compound  space group  case  theory  a_iso(¹⁴N) [MHz]  ¹⁴N anisotropic hyperfine constant b (A∥ = a + 2b) [MHz]  spin-up minus spin-down electron count in the atom's Voronoi cell [electrons]
wurtzite AlN  P6_3mc  V_Al-Ge_Al, charge -1, spin 1/2, about Cs symmetry, nucleus: N with 3 Al at 1.79 to 1.80 Å, 3.4 Å from the atom with the most spin, mean of 2 alike  DD-PBE0 on HSE06 geometries  3.72  2.04  0.038